Hf$_{3}$GeO$_{8}$ (Pmm2, #25) was studied in GGA-PBE (remark: doubtful), where its hole effective mass (harmonic mean over directions) equals 1.798 m0.

Within GGA-PBEsol, TiSiO$_{4}$ (C2, #5) (remark: doubtful) is found to have a hole effective mass (harmonic mean over directions) of 1.660 m0.

Within GGA-PBE, ordered Hf$_{0.25}$Zr$_{0.5}$Ti$_{0.25}$O$_{2}$ (P$\bar{4}$2m, #111) (+0.75% equibiaxial strain in (001)) (remark: doubtful) is found to have a hole effective mass (harmonic mean over directions) of 2.411 m0.

GeSiN$_{2}$O (Cm, #8) (uniaxially strained by -2% along [100]) was studied in GGA-PBE (remark: doubtful), where its hole effective mass (harmonic mean over directions) equals 3.284 m0.

ordered Sn$_{0.4}$Si$_{0.6}$C (Cm, #8) was studied in PW91 (remark: doubtful), where its hole effective mass (harmonic mean over directions) equals 0.580 m0.

rhombohedral BaTiO$_{3}$ was studied in GGA-PBE, where its hole effective mass (harmonic mean over directions) equals 1.553 m0.

CsKClI (R3m) was studied in GGA-PBE (remark: doubtful), where its hole effective mass (harmonic mean over directions) equals 1.692 m0.

barium bismuth niobium oxide (Ba$_{2}$BiNbO$_{6}$) (Pmm2, #25) was studied in GGA-PBEsol (remark: doubtful), where its hole effective mass (harmonic mean over directions) equals 1.019 m0.

Within r2SCAN meta-GGA, ordered Sr$_{0.5}$Ba$_{0.5}$F$_{2}$ (P4/mmm, #123) (remark: doubtful) is found to have a hole effective mass (harmonic mean over directions) of 2.886 m0.

Within DFT-LDA, an atomically thin sheet of Bi$_{6}$SSe$_{4}$Te$_{4}$ is found to have a hole effective mass (harmonic mean over directions) of 0.672 m0.

hafnium oxide (HfO$_{2}$) (Pnma, #62) (in the unit cell of TiO$_{2}$) was studied in GGA-PBEsol (remark: doubtful), where its hole effective mass (harmonic mean over directions) equals 2.801 m0.

Within GGA-PBEsol, indium oxide (In$_{2}$O$_{3}$) (Pbcn, #60) (uniaxially strained by -3.6% along [001]) (remark: doubtful) is found to have a hole effective mass (harmonic mean over directions) of 1.956 m0.